DFT results

Q: What does rVV10 give for tetragonal TiCuAl$_{4}$ [I4/mmm, no. 139]?
A: The density of states N(E) averaged over approximately E$_{F}$ ± 0.4 eV is 0.804 states/eV per atom.

Task: estimate the GGA-PBEsol result for neutral V$_\text{W}$ (next to 3 Mo and 5 W) in monoclinic W$_{4}$Mo$_{3}$ [C2/m, no. 12] (28 atoms per supercell).
Answer: density of states N(E) averaged over approximately E$_{F}$ ± 0.4 eV 0.547 states/eV per atom

Q: What does r²SCAN+rVV10 give for neutral Pd$_\text{Al}$ in tetragonal FePd$_{6}$Al [P4/mmm, no. 123] (32 atoms per supercell)?
A: The density of states N(E) averaged over approximately E$_{F}$ ± 0.4 eV is 0.755 states/eV per atom, the spin polarisation near the Fermi level is -22.51 %, the cell spin magnetic moment is 18.32 μB and the maximum local spin moment is 3.569 μB.

Task: estimate the WC result for monoclinic AgAuTe [C2/m, no. 12].
Answer: density of states N(E) averaged over approximately E$_{F}$ ± 0.4 eV 0.218 states/eV per atom

Q: What does vdW-DF-cx give for monoclinic SrZn$_{2}$AlSi [C2, no. 5]?
A: The density of states N(E) averaged over approximately E$_{F}$ ± 0.4 eV is 0.233 states/eV per atom.

Task: estimate the GGA-PBEsol result for a neutral Si vacancy (site 2 of 3) in Zr2CoPt3Si4 [P-4m2] (40-atom cell).
Answer: density of states N(E) averaged over approximately E$_{F}$ ± 0.4 eV 0.429 states/eV per atom and maximum local spin moment 0.000 μB

Q: What does GGA-PBEsol give for a copper-on-iridium substitution (CuIr) (14-fold site) in Mg₂Ir₅ZnB₂ [P4/mbm, tetragonal] (1 in 20)?
A: The density of states N(E) averaged over approximately E$_{F}$ ± 0.4 eV is 0.348 states/eV per atom.

Q: What does GGA-PBEsol give for In$_\text{Sn}$ in cubic MgRhCuSn [F$\bar{4}$3m, no. 216] (doped with 7.69% indium)?
A: The density of states N(E) averaged over approximately E$_{F}$ ± 0.4 eV is 0.416 states/eV per atom.

Q: What does optPBE-vdW give for Y8ON3 [C222]?
A: The density of states N(E) averaged over approximately E$_{F}$ ± 0.4 eV is 0.816 states/eV per atom.

Q: What does rMS-RPBEl give for Ag$_\text{Cu}$ (site 3 of 3) in rhombohedral PdCu$_{6}$ [R$\bar{3}$m, no. 166] (1 out of 24)?
A: The density of states N(E) averaged over approximately E$_{F}$ ± 0.4 eV is 0.303 states/eV per atom.

Q: What does HSE give for neutral C$_\text{S}$ in hexagonal Nb$_{4}$SnC$_{2}$S [P$\bar{6}$m2, no. 187] (32 atoms per supercell)?
A: The density of states N(E) averaged over approximately E$_{F}$ ± 0.4 eV is 0.360 states/eV per atom.

Task: estimate the HISS result for neutral V$_\text{N}$ in hexagonal Ta$_{2}$MoN$_{3}$ [P$\bar{6}$2m, no. 189] (36 atoms per supercell).
Answer: density of states N(E) averaged over approximately E$_{F}$ ± 0.4 eV 0.291 states/eV per atom

Task: estimate the r²SCAN result for W$_\text{Zr}$ in tetragonal Hf$_{3}$ZrRh$_{2}$ [P4mm, no. 99] (1 out of 4).
Answer: density of states N(E) averaged over approximately E$_{F}$ ± 0.4 eV 0.660 states/eV per atom

Q: What does r²SCAN give for Au substituting for Zn (5-fold site) in CaPdZn2Ge [C2] (1 in 10) (remark: doubtful: the cells may differ in a second way, such as a distortion that only some of them made, so their differences needn't come from the stated change)?
A: The density of states N(E) averaged over approximately E$_{F}$ ± 0.4 eV is 0.395 states/eV per atom.

Q: What does r²SCAN+SOC give for Ag$_\text{Au}$ in B11 TiAu (doped with 12.5% silver)?
A: The density of states N(E) averaged over approximately E$_{F}$ ± 0.4 eV is 0.539 states/eV per atom.

Task: estimate the BLYP result for cubic Ir$_{7}$Cu [Fm$\bar{3}$m, no. 225].
Answer: density of states N(E) averaged over approximately E$_{F}$ ± 0.4 eV 1.199 states/eV per atom

Q: What does r²SCAN+SOC give for Zn$_\text{Au}$ (site 3 of 3) in orthorhombic MgPd$_{2}$Au$_{5}$ [Pbam, no. 55] (1 out of 20)?
A: The density of states N(E) averaged over approximately E$_{F}$ ± 0.4 eV is 0.260 states/eV per atom.

Q: What does HSE give for Ni$_\text{Co}$ in B2 cobalt aluminide [Pm$\bar{3}$m, no. 221] (1 out of 16)?
A: The density of states N(E) averaged over approximately E$_{F}$ ± 0.4 eV is 0.286 states/eV per atom.

Q: What does optB88-vdW give for SnPb4Se5S [C2/m]?
A: The density of states N(E) averaged over approximately E$_{F}$ ± 0.4 eV is 0.414 states/eV per atom.

Q: What does r²SCAN give for Hf$_\text{Zr}$ in tetragonal Zr$_{2}$Co [I4/mcm, no. 140] (1 out of 16)?
A: The density of states N(E) averaged over approximately E$_{F}$ ± 0.4 eV is 1.023 states/eV per atom.

Q: What does r²SCAN give for Co$_\text{Mo}$ in tetragonal TaMoN [P4/nmm, no. 129] (1 out of 8)?
A: The density of states N(E) averaged over approximately E$_{F}$ ± 0.4 eV is 0.315 states/eV per atom, the spin polarisation near the Fermi level is 6.92 %, the cell spin magnetic moment is 2.168 μB and the maximum local spin moment is 1.760 μB.

Q: What does GGA-PBEsol give for As substituting for Si in MnCo2Si [P4/mmm] (1 in 8)?
A: The density of states N(E) averaged over approximately E$_{F}$ ± 0.4 eV is 0.438 states/eV per atom, the spin polarisation near the Fermi level is 38.66 %, the cell spin magnetic moment is 40.96 μB and the maximum local spin moment is 2.957 μB.

Q: What does rMS-RPBEl give for cubic TiTa$_{6}$W [Pm$\bar{3}$, no. 200]?
A: The density of states N(E) averaged over approximately E$_{F}$ ± 0.4 eV is 1.005 states/eV per atom.

Task: estimate the HISS result for neutral V$_\text{Nb}$ in tetragonal NbMo$_{5}$Ir$_{2}$ [P$\bar{4}$m2, no. 115] (32 atoms per supercell).
Answer: density of states N(E) averaged over approximately E$_{F}$ ± 0.4 eV 0.717 states/eV per atom